Simulation summary

r2SCAN+rVV10 gives Cs2KInBi2 (Ibam) a m_h* (∥ a) of 0.47 mₑ, a hole effective mass along c of 2.5 mₑ and an effective hole mass parallel to b of 4.1 mₑ.
r2SCAN+U gives SrMg14NiO16 (Pmmm) a m_h* (∥ a) of 0.26 mₑ.
r2SCAN gives Li3PaSe4 (P2/c) a m*_h (∥ [101]) of 0.75 mₑ, an effective hole mass parallel to b of 0.80 mₑ and a m*_h (2° off [10−1]) of 15 mₑ.
r2SCAN+rVV10 gives As1 Fr1 Na2 S4 (I-42m, no. 121) a hole eff. mass (ab plane) of 1.6 mₑ and a hole effective mass along c of 3.0 mₑ.
r2SCAN predicts that Na1 O8 Os2 Rb1 (C2/m, no. 12) has an effective hole mass parallel to b of 11 mₑ.
r2SCAN+rVV10 gives Rb2 S6 Sc2 Zr1 (C2/m, no. 12) a m_h* (∥ a) of 0.45 mₑ, an effective hole mass parallel to b of 0.49 mₑ and a hole effective mass m_h* normal to the (001) plane of 27 mₑ.
r2SCAN predicts that Ag1 Ba1 O3 Y1 (P2_1/m, no. 11) has an effective hole mass parallel to b of 1.4 mₑ, a m_h* (∥ a) of 4.3 mₑ and a hole effective mass m_h* normal to the (001) plane of 34 mₑ.
r2SCAN predicts that AgRhF7 (Pnma) has a m_h* (∥ a) of 3.0 mₑ, a hole effective mass along c of 3.2 mₑ and an effective hole mass parallel to b of 7.9 mₑ.